gaseous Sb(SiMe3)2, name: bis(trimethylsilyl)antimony | ωB97M-V//ωB97X-D3(BJ) (remark: not checked against measurements; a ground state's spin is unsure) | adiabatic ionization potential 7.10 eV
Al impurity at the bcc Mo Σ9 (114)[1-10] symmetric tilt GB, substituting for Mo, 2.37 solute atoms per nm² | PBEsol + Landauer transport (remark: the same calculation in r2SCAN missed its lab check on pure metals' clean boundaries; may not be converged) | solute contribution to the specific grain boundary resistance 0.008 fΩ m² | specific resistance (resistance × area) 0.847 fΩ m² | R̄ 51.8 % | Landauer conductance divided by cross-sectional area 0.6112 ×10¹⁵ S/m²
system of two uncharged Zr atoms in free space, lowest electronic state found, spin-unrestricted | scalar-relativistic PBE0 (remark: the basis may hold a barely bound electron too tightly; unlike r2SCAN's) | excess of α over β electrons at an interatomic distance of 0.35 Å 2
F on O's site in amorphous InGaZnO4 (cooled at 3 K/ps), at an O site originally bonded to Zn at 2.02 Å, In at 2.07 Å, Zn at 2.10 Å, In at 2.12 Å | DFT-HSE06 (remark: a learned potential made the glass; not checked against measurements; one site in one model; the ion has left its site, so it's more like an interstitial near a neutral vacancy) | (-1/+1) charge transition level below the CBM -0.72 eV
wurtzite gallium mononitride [P63mc], complex of gallium-site germanium and nitrogen-site oxygen, charge 0, Cs symmetry, atom: the defect's O, with 3 Ga as neighbours | DFT-r2SCAN | single-atom spring constant k_max along the stiffest direction with all other atoms clamped 20.9 eV/Å² | middle eigenvalue of the on-site force-constant matrix with all other atoms held fixed 20.4 eV/Å² | lowest eigenvalue of the single-atom Hessian (all other atoms frozen) 6.31 eV/Å²
diamond-cubic germanium [Fd-3m], complex of the vacancy and the oxygen interstitial, at the measured lattice, charge -1, spin 1/2, about Cs symmetry, nucleus: Ge with 3 Ge at 2.46 to 2.55 Å, with the most spin | r2SCAN on HSE06 geometries (remark: probably depends on the cell's size; sensitive to the k-mesh; the isotropic part lacks core polarization) | ⁷³Ge isotropic HF parameter a -210 MHz | ⁷³Ge anisotropic hf coupling A_aniso (A∥ = A_iso + 2A_aniso) -7.78 MHz
gas-phase formation of a rearranged NiPr2⁺ ion via e⁻ + ZnH(NiPr2) → ZnH + NiPr2⁺ + 2e⁻ | B2GP-PLYP-D3(BJ)//ωB97X-D3(BJ) (remark: not checked against measurements) | thermodynamic threshold (T = 0 K) 8.21 eV
hydroxylated (-111) surface of monoclinic HfO2 with 2.3 terminal and 2.3 bridging OH groups per nm², C atom (bonded to 2 F and C) of intact adsorbed hexafluorobutadiene, coverage 0.76 per nm² | r2SCAN ΔSCF on r2SCAN+rVV10 geometries (remark: its lab check passed, but had no case like this; a bond of the surface opens) | C 1s XPS peak position on a binding-energy scale zeroed at the adsorbate-free surface's vacuum level and calibrated with one measured line 294.48 eV